DFT results

Boltzmann equation in the hybrid HSE06 predicts that ZnTcO3 (space group R3c, no. 161) (temperature: 300) (remark: without scattering by spins) has an average lattice thermal conductivity at 300 K from the Boltzmann transport equation (HSE06) of 6.12 W/mK, a lowest directional lattice thermal conductivity at 300 K from the Boltzmann transport equation with HSE06 of 5.59 W/mK and a ratio of κL along the most conductive direction to that along the least conductive at 300 K (Boltzmann transport, HSE06) of 1.28. AMSET without the carriers' screening of phonons (r2SCAN's bands fitted to HSE06's, with spin-orbit coupling) gives Ag2SiTe3 (space group Cmc2_1, no. 36) (temperature: 600, bands: hse06, carriers: holes, doping: 19) an AMSET hole drift mobility at T = 600 K of 43 cm²/(V s), an AMSET-calculated p-type mobility at 600 K along the axis with the second-highest mobility of 36 cm²/(V s), a relative contribution of polar optical phonons to hole scattering in the pure crystal at 600 K of 87 %, an intrinsic hole–polar-phonon scattering rate at 600 K of 58.4 per ps, an AMSET carrier mobility at a p-type doping level of 10¹⁹ cm⁻³ and T = 600 K of 31 cm²/(V s) and an electrical conductivity σ computed with AMSET for 10¹⁹ cm⁻³ hole doping at 600 K of 50 S/cm. hybrid DFT (HSE06) gives Ba2GeS4 (space group Pnma) a calculated smallest direct band-gap energy Eg,dir of 3.38 eV. HSE06 with spin-orbit coupling predicts that Li3Ti4PdPt3In3Sn (space group R3m, no. 160) has an Eg,dir − Eg (HSE06+SOC) of 0.24 eV and a HSE06 band gap reduction due to spin-orbit coupling of 0.07 eV. DFT (r2SCAN) predicts that HgIn4As5 (space group I-4, no. 82) has an atomic volume of 28.4 Å³/atom. Boltzmann equation in PET-MAD, on a structure that the potential relaxed and DFT didn't gives GaPON2 (space group Cm, no. 8) (temperature: 300) a relative weight of the Wigner coherence term in κ_lat at 300 K (BTE with an ML interatomic potential) of 0.18 %, a four-phonon scattering fraction for heat-carrying phonons at 300 K (BTE, MLIP) of 8.0 %, a phonon mean free path at 50% cumulative lattice thermal conductivity at 300 K (BTE, machine-learning potential) of 111.3 nm, a lattice thermal conductivity κa at 300 K (Boltzmann transport, ML potential) of 28.77 W/mK, a b-axis lattice thermal conductivity at 300 K (machine-learned interatomic potential, phonon BTE) of 65.83 W/mK and a MLIP-based BTE lattice thermal conductivity along c at 300 K of 32.47 W/mK. ensemble Monte Carlo (on r2SCAN's valleys corrected by HSE06) gives ordered Cd0.875Zn0.125Te (space group F-43m, no. 216) an electron ⟨v⟩ over the first 50 nm travelled at F = 100 kV/cm of 4.12 10⁷ cm/s and an electron drift velocity under an applied field of 100 kV/cm of 0.49 10⁷ cm/s. r2SCAN+rVV10 predicts that MoTeCl3O2F3 (space group Cm, no. 8) has an atomic volume of 18.4 Å³/atom.